Computed values

formula  space group  system  functional  remark  result
amorphous mixed oxide of indium, gallium and zinc in the atomic proportions 2:1:3  -  In atom (with a share of the trapped electrons; neighbours O at 2.16, 2.19, 2.25 and 2.35 Å; nearest metal Zn at 2.81 Å; 1.76 Å from the defect) at an O vacancy (charge 0; the missing O was bonded to 2 In and 2 Zn; nearest metals Zn at 1.4 Å, In at 1.8 Å, Zn at 1.9 Å, In at 2.5 Å and In at 3.5 Å)  r2SCAN  such values missed their lab check, which had only other elements; a learned potential made the glass  ¹¹⁵In NMR quadrupolar coupling parameter C_Q -130 MHz; asymmetry ηQ of the quadrupole coupling tensor 0.47
bare cubic TaN(100), distorted  -  surface N atom (bonded to 4 Ta, and to Al of the adsorbate; 0.2 Å above the adsorbate-free surface's top heavy atom) beside intact adsorbed AlEt3, coverage 0.65 per nm²  r²SCAN+rVV10  the thin slab distorts; the surface is metastable, as it has a lower form  smallest bonded N–Ta distance 2.15 Å; largest bond length d(N–Ta) 2.29 Å; r(N_surf–Al_ads) 1.89 Å
monoclinic hafnia  P2₁/c, No. 14  pair made of a Ba-on-Hf substitution and a C-on-O substitution, charge +2, on the O site with 3 Hf at 2.04 to 2.14 Å, atom: C with 2 O at 1.30 to 1.33 Å and 2 Hf at 2.39 to 2.65 Å, part of the defect  PBEsol ΔSCF on r²SCAN geometries  such values missed their lab check; less sure, as charge may have moved towards the hole  C 1s core-level shift with respect to the carbon interstitial in the +4 charge state -3.28 eV
amorphous InGaZnO₄ with 6.9 OH/nm²  -  band of the rock of CH3 bonded to C (mixed with the twist of CH2 bonded to C and Zn; the lower in wavenumber of 2 such; 2 modes per cell) at the reacting site after the step O-H* + ZnEt2 → O-ZnEt* + C2H6, 1.2 nm² cell  PBEsol  such values missed their lab check in r2SCAN+rVV10; one small patch, and a learned potential made the glass; the product may have lower forms  harmonic vibrational frequency (intensity-weighted average) 923 cm^-1
gallium arsenide  -  Sn-on-As substitution, charge 0, spin 1/2, about C1 symmetry, nucleus: Ga with 3 As at 2.45 to 2.46 Å and 1 Sn at 2.54 Å, 2.54 Å from the atom with the most spin  HSE06  probably depends on the cell's size; sensitive to the k-mesh; rough, as it's sensitive to the k-mesh; the isotropic part lacks core polarization  principal value of A(⁶⁹Ga) closest to zero -42.5 MHz; intermediate-magnitude principal value of the ⁶⁹Ga hyperfine tensor -43.0 MHz; principal value of A(⁶⁹Ga) with the greatest magnitude -45.3 MHz
bilayer of GaSe-type Ga2SSe (S-Ga-Ga-Se from the bottom) on ZrS2 in AbC BaaB stacking  -  sites lettered from the bottom, anions in capitals, strained to a common lattice  rev-vdW-DF2  not checked against measurements  VB edge position relative to E_vac on the upper side -6.000 eV; conduction band minimum relative to the top vacuum level -5.245 eV
amorphous SiO₂ surface with 1.4 free OH/nm²  -  etch step (*O)SiF3 + HF(g) + HF(g) → *OH + HF(g) + SiF4(g) (HF breaking the last Si-O back bond, with a second HF as the proton's relay; once the site has reacted with 2 HF), at the Si that starts bonded to F at 1.56, F at 1.57, F at 1.58 and O at 1.59 Å, whose 1.59 Å bond breaks, 1.45 nm² cell  r²SCAN+rVV10  one patch of a glass that a learned potential made; one site of one small amorphous model; the surface is metastable, as it has a lower form  slab valence band maximum (VBM) including surface states, relative to vacuum, before reaction -8.30 eV; pre-reaction lowest unoccupied energy level of the slab with respect to vacuum -2.38 eV; out-of-plane dipole change per cell at the transition state (relative to the surface before reaction, positive outwards) 0.09 e Å
CH₃CCHC(CH₃)O* → CH₃CCHCCH₃* + O* on the Al-terminated NiAl(100) surface  -  -  r²SCAN+rVV10//rev-vdW-DF2  not checked against measurements  energy change of the surface reaction, each species adsorbed on its own -1.32 eV
non-crystalline In-Ga oxide of metal composition In:Ga = 1:5  -  In atom (neighbours O at 2.08, 2.12, 2.13, 2.17, 2.23 and 2.35 Å; nearest metal Ga at 2.90 Å; 2.51 Å from the defect) at interstitial H (charge +1; as a hydroxyl; nearest metals Ga at 2.4 Å, Ga at 2.5 Å, In at 2.5 Å, Ga at 2.7 Å and Ga at 3.3 Å)  r²SCAN ΔSCF  not checked against measurements; a learned potential made the glass; without the cell's charged background, about 0.2 eV higher per unit of positive charge  In 3d core-level binding energy shift relative to the In average in the defect-free film 0.01 eV
silicon  -  pair made of Sb on a lattice site and the Si self-interstitial, net spin 0 μB at charge +1 and 1 μB at charge 0, in a metastable form at charge +1  HISS  it has rearranged away from the named sites  mass-weighted lattice relaxation ΔQ between the +1 and 0 charge states 1.31 amu^½ Å; largest atomic displacement between the +1 and 0 charge states 0.09 Å
reaction MoH2(EtCp)2* → MoH2(cyclo[C(CHCH3)CHCHCHCH])(EtCp)* + H* on Mo(110) precovered with 9.1 H per nm²  -  1.75 nm² cell  harmonic transition-state theory on optB88-vdW//rev-vdW-DF2  the same calculation in rev-vdW-DF2 missed its lab check on clean surfaces' barriers; an adsorbate's ring lies on the surface, and has nearly left its metal; may be too fast, as any rise to the separated fragments isn't counted  log₁₀ of the forward rate constant kf (s⁻¹) at 200 °C 6.3; log₁₀ of the forward rate constant kf (s⁻¹) at 300 °C 7.4; log₁₀ of the forward rate constant kf (s⁻¹) at 400 °C 8.2
m-zirconium dioxide  -  pair made of a Sr-on-Zr substitution and a F interstitial defect, charge -3, atom: Sr with 7 O at 2.32 to 2.52 Å and 1 F at 2.49 Å, part of the defect  PBEsol ΔSCF on r²SCAN geometries  such values missed their lab check, which had only other elements  Sr 3d core-level binding energy shift relative to substitutional Sr on the Zr site in charge state -2 0.12 eV
amorphous In-Ga-Zn oxide (In:Ga:Zn = 4:2:3)  -  In atom (bonded to 6 O; 3.73 Å from the defect) at an O vacancy holding one H (charge -1; as H on metal; the missing O was bonded to 3 In and 1 Zn; nearest metals In at 2.0 Å, In at 2.0 Å, Zn at 2.3 Å, In at 2.7 Å and Zn at 3.2 Å)  LAK on r²SCAN geometries  such values missed their lab check, which had only other elements; a learned potential made the glass; it may ionize in a larger cell; metals trap two of the electrons, and in HSE06 such forms are almost never as stable as charge +1  ¹¹⁵In NMR quadrupolar coupling parameter C_Q -206 MHz
tetragonal hafnium silicate  I4₁/amd, No. 141  pair made of an Al-on-Si substitution and a P-on-Si substitution, charge +1, spin 1/2, about Cs symmetry, nucleus: Si with 4 O at 1.63 Å, 3.31 Å from the atom with the most spin  DD-PBE0 on HSE06 geometries  the isotropic part lacks core polarization  isotropic hyperfine interaction with the ²⁹Si nucleus 1.43 MHz; ²⁹Si dipolar hyperfine coupling T (A∥ = a_iso + 2T) -0.33 MHz
near-interfacial H_i defect in an a-HfO₂/a-Al₂O₃ stack  -  2.7 Å into the amorphous HfO2 from interface 1, bonded to 1 O at charge +1, bonded to 2 Hf at charge -1, Fermi level at the VBM of amorphous HfO2, against H2 molecules  r2SCAN  one site in one model; the H stays a proton, with its electrons on the stack's own atoms; not checked against measurements  ΔEf, charge state 0 1.76 eV
cubic ordered In₀.₂₅Al₀.₇₅As  P4̄3m, No. 215  C-on-In substitution, an ordered alloy  HSE06  this method missed its lab check on levels  300 K emission peak width (FWHM) for capture of a VBM hole by the 0 charge state 0.26 eV
perovskite SrHfO3 with 1 Zn for Sr in 8 formula units  -  stress-free, space group Pm  r²SCAN+rVV10  not checked against measurements  average Sr–ligand bond length 2.653 Å; shortest Sr bond length 2.470 Å; Sr effective coordination number 7.9; maximum displacement of strontium atoms from their ideal sites 0.22 Å; average Zn–ligand bond length 2.046 Å; shortest Zn bond length 1.989 Å
zinc-blende CdTe  F-43m  Ge on Cd's site  DD-RSH-CAM  -  zero-phonon transition energy for electron capture by the q = +1 defect 0.98 eV; E_rel (e⁻ capture at q = +1) 0.34 eV; mean phonon energy ħω for electron capture at q = +1 16 meV; lower limit of the Huang-Rhys parameter for electron capture at q = +1 21.1; classical barrier for nonradiative electron capture in the +1 charge state 0.31 eV; PL peak position for radiative electron capture by the +1 charge state 0.64 eV
Si• with Ge, O and Si back bonds near the interface of HfO₂/SiO₂ on Si₀.₇₅Ge₀.₂₅(001) coherently strained to Si  -  0.6 Å into the Si0.75Ge0.25 from interface 1, the upper (001) face of Si0.75Ge0.25 against SiO2, total charge +1, reaction: Si-H → H in one of that atom's back bonds  HISS  one path at one site in one model; the end is hardly a minimum; the same calculation in HSE06 missed its lab check  ETS − EFS 0.05 eV
F on O's site in amorphous Ga-Zn oxide (Ga:Zn = 1:1)  -  at an O site originally bonded to Ga at 1.85 Å, Ga at 1.89 Å, Zn at 2.12 Å, Zn at 2.25 Å  HSE06  a learned potential made the glass; not checked against measurements; one site in one model  transition level (1+/1-) below Ec -0.21 eV
C on O's site with added H near the interface of amorphous Al2O3 on β-Ga2O3(-201)  -  0.8 Å into the β-Ga2O3 from interface 1  r2SCAN  one site in one model; shallow levels aren't counted; the passivant doesn't stay bonded at the defect; the defect moves or rebonds away from this site; includes a wider rearrangement of the stack  stable charge state at EF = VBM of β-Ga₂O₃ 7 e; equilibrium charge state for EF at EC of β-Ga₂O₃ -1 e
tetragonal Nb₄N₃  I4/mmm, No. 139  Zn impurity, rich limits set by the pure elements or spontaneous vacancies, ignoring other compounds  optB86b-vdW on r²SCAN geometries  the same calculation in r2SCAN missed its lab check  equilibrium activation energy for diffusion by the Nb vacancy mechanism, relative to its most stable site (Nb-rich limit) 5.28 eV; N-rich equilibrium activation enthalpy of diffusion via V_Nb, with its most stable site as the zero of energy 3.27 eV
O vacancy with added OH near the interface of nitrided SiO2 on the polar faces of 4H-SiC  -  0.9 Å into the amorphous SiO2 from interface 1, the Si face, (0001), of 4H-SiC against nitrided SiO2  r2SCAN  one site in one model; a lower structure may be missing; not checked against measurements  passivation reaction energy (negative if exothermic) exchanging atoms with H2 molecules and O2 molecules (Fermi level at mid-gap of 4H-SiC) -4.37 eV; H₂O-based passivation reaction energy with 1/2 H₂ by-product (negative if exothermic), Fermi energy at mid-gap of 4H-SiC -1.89 eV
amorphous mixed oxide of indium, gallium and zinc in the atomic proportions 1:4:1  -  O atom (bonded to 1 In, 2 Ga and 1 Zn; 2.58 Å from the defect) at an O vacancy holding one H (charge +1; as H on metal; the missing O was bonded to 1 In, 2 Ga and 1 Zn; nearest metals Ga at 1.8 Å, Zn at 2.1 Å, Ga at 2.3 Å, In at 2.4 Å and Ga at 3.5 Å)  r2SCAN  such values missed their lab check; a learned potential made the glass  ¹⁷O quadrupolar coupling constant C_Q -2.74 MHz; asymmetry ηQ of the quadrupole coupling tensor 0.61
orthorhombic disilicon dinitride oxide  Cmc2₁, No. 36  Mn-on-Si substitution, net spin 4 μB at charge -1 and 5 μB at charge -2  HISS  -  mass-weighted lattice relaxation ΔQ between the -1 and -2 charge states 2.12 amu^½ Å; largest atomic displacement between the -1 and -2 charge states 0.23 Å
ZnO(101̄0) (wurtzite), fluorinated, 11.9 F per square nanometre  -  Si atom (in H2ISi; bonded to 2 H and I, and to F of the surface) of reacted SiH2I2 (split into FH2ISi (with F from the slab, with no bond to the surface) and I (on Zn)), coverage 0.75 per nm²  PBEsol ΔSCF on r²SCAN+rVV10 geometries  its lab check passed, but had no case like this; the surface is metastable, as it has a lower form; other products may be lower  EB(Si 2p3/2) (adsorbate-free surface E_vac = 0, calibrated to one experimental line) 108.18 eV
F diffusion along the coincidence interface of Cu(111) with bcc Ta(110)  -  matched at 14:10 surface cells, rotated by 10.2°, Ta strained by 3.1% and -2.7%  PBEsol  the same calculation in r2SCAN missed its lab check; an idealized interface  energy penalty for substitutional occupancy by F relative to its most stable state there 0.40 eV; energy of the F–vacancy complex on Cu sites above the most stable F configuration there 0.27 eV; relative energy of interstitial F, referenced to the most stable F state there 0.00 eV
LaF₃(0001)  -  ligand transfer F* + Zn(C2H5)2 → C2H5* + ZnF(C2H5), which hands C2H5 to a top La atom (originally bonded to 9 F), 1.33 nm² cell  rev-vdW-DF2//r²SCAN+rVV10  r2SCAN+rVV10 missed its lab check on barriers; a lower path may exist; the barrier may be largely the molecule's release from another site  Ea from the adsorbed state 1.67 eV; transition-state energy vs. reactants at infinite separation 1.15 eV; backward barrier from the adsorbed product state 0.12 eV; overall barrier including desorption (largest rise from any state to a later one) 2.28 eV
non-crystalline In-Zn oxide of metal composition In:Zn = 5:1  -  O atom (bonded to 3 In at 2.11 to 2.15 Å), defect-free, quenched sample 3  r2SCAN  such values missed their lab check; a learned potential made the glass  ¹⁷O quadrupolar coupling constant C_Q 4.93 MHz; asymmetry ηQ of the quadrupole coupling tensor 0.40
TiN(111) with a full next-N-site layer of O, one in three of them bearing H  -  band of the antisymmetric Ti-O stretch of O bonded to three Ti (16 modes per cell), 0.9 nm² cell  r²SCAN+rVV10  such values missed their lab check in r2SCAN+rVV10; an idealized termination  harmonic vibrational frequency (intensity-weighted average) 414 cm^-1; harmonic frequency with H replaced by D 409 cm^-1
antipolar Pbca HfO₂ (001) slab in vacuum (6 cation layers)  -  indexed on a 10.0 × 5.2 × 5.0 Å cell, bare, doped with 2 Y for Hf and 1 O vacancy per 52 Å² cell, dopants in the middle layers  one-shot HSE06 on r²SCAN+rVV10 orbitals and geometries  not checked against measurements; the k-mesh can miss a band edge  ionization potential (IP) at the face with the higher vacuum level 7.83 eV; ionization potential (IP) at the face with the lower vacuum level 6.64 eV; EEA on the high-vacuum-level side of the film 3.02 eV; electron affinity (EA) on the lower-vacuum-level side 1.84 eV; computed energy band gap (counting any surface states) 4.81 eV
InMe3 adsorbed on bare amorphous Al2O3  -  coverage 0.90 per nm², reacted: split into InC2H6 (on O) and CH3 (on Al), 1 In-C bond opened  ωB97M-V//r²SCAN+rVV10  not checked against measurements; one small patch, and a learned potential made the glass; other products may be lower  reactive chemisorption energy, gas-phase reference (negative = exothermic) -2.31 eV